DFT results

Ca6SnSiNF (F-43m)
functional: DFT (LDA)
compression modulus: 58 GPa

Na₃Sr₃AsSb₂ (P6̄2m)
functional: PET-MAD-S 1.6 (machine-learned potential)
compression modulus: 31 GPa

Fr₄CuBr₃ (Cmmm)
functional: DFT-PBEsol
compression modulus: 11 GPa

Mg₅Ag₄Zn (P4/mmm)
functional: PET-OMat-S (machine-learned potential)
compression modulus: 60 GPa

Pd₇SnP₂ (Fmmm)
functional: PET-OMat-S (machine-learned potential)
compression modulus: 147 GPa

Cs2OsCl5Br (I4mm)
functional: DFT-PBEsol
compression modulus: 12 GPa

Mn6Co5Pt (Immm)
functional: DFT-PBEsol
compression modulus: 217 GPa

half-Heusler TiIrAs
functional: DFT-PBEsol
compression modulus: 187 GPa

Mg₁₂Sc (I4/mmm)
functional: SevenNet-0 (machine-learned potential)
compression modulus: 39 GPa

Rh₄Co (I4/m)
functional: SevenNet-0 (machine-learned potential)
compression modulus: 248 GPa

NbW₄Mo (C2/m)
functional: DFT-PBEsol
compression modulus: 293 GPa

Ta₂Co₂Al (P4/mbm)
functional: SevenNet-0 (machine-learned potential)
compression modulus: 206 GPa

LaRhAsF (P4/nmm)
functional: PET-MAD-S 1.6 (machine-learned potential)
compression modulus: 102 GPa

CsRbBr₂F₂ (Cmcm)
functional: SevenNet-l3i5 (machine-learned potential)
compression modulus: 15 GPa

Ta₆NbCo₆ (R3̄m)
functional: DFT-r2SCAN
compression modulus: 243 GPa

WIr₂Ga (P4/mmm)
functional: PET-OMAD-S (machine-learned potential)
compression modulus: 266 GPa